CaAl2O4 (space group P21/m, monoclinic) by r2SCAN => lattice thermal conductivity along a at 600 K by the Boltzmann equation in r2SCAN 10.79 W/(m K), lattice thermal conductivity along b at 600 K by the Boltzmann equation in r2SCAN 7.76 W/(m K), lattice thermal conductivity along c at 600 K by the Boltzmann equation in r2SCAN 5.82 W/(m K), free path beyond which half of the heat is carried at 600 K by the Boltzmann equation in r2SCAN 14.3 nm, mean lattice thermal conductivity with one isotope of each element at 600 K by the Boltzmann equation in r2SCAN 8.09 W/(m K), share of the heat-carrying phonons' scattering that is by four-phonon collisions at 600 K by the Boltzmann equation in r2SCAN 7.4 %
wakefieldite (YVO4) by r2SCAN => lattice thermal conductivity along a at 600 K by the Boltzmann equation in r2SCAN 3.97 W/(m K), lattice thermal conductivity along b at 600 K by the Boltzmann equation in r2SCAN 3.97 W/(m K), lattice thermal conductivity along c at 600 K by the Boltzmann equation in r2SCAN 5.49 W/(m K), free path beyond which half of the heat is carried at 600 K by the Boltzmann equation in r2SCAN 9.6 nm, mean lattice thermal conductivity with one isotope of each element at 600 K by the Boltzmann equation in r2SCAN 4.48 W/(m K), share of the heat-carrying phonons' scattering that is by four-phonon collisions at 600 K by the Boltzmann equation in r2SCAN 16.2 %